Computed values

Q: What does rev-vdW-DF2 give for an ordered monolayer of the amine C18H39N (R-NH2 → RNH2*, R = octadecyl) on (111) face of bare platinum (5 molecules per nm², 1 per cell) (remark: this kind of calculation missed its lab check)?
A: The adlayer thickness from the outermost atom of the uncoated surface to that of the adsorbates, disregarding hydrogen is 21.7 Å.

Task: estimate the rev-vdW-DF2 result for an ordered monolayer of C6H6O (R-OH → RO* + H*, R = phenyl, H* on a surface anion) on clean rutile SnO2(110) (3.11 molecules per nm², 2 per cell) (remark: this kind of calculation missed its lab check; sensitive to the slab's thickness).
Answer: adlayer thickness from the outermost atom of the uncoated surface to that of the adsorbates, disregarding hydrogen 3.4 Å